Computed values

According to DFT (r2SCAN), AgAuO (space group P4/mmm) (at 2.5 GPa) has a frequency of the lowest Γ-point optical mode (negative values denote imaginary frequencies) of -35.31 1/cm.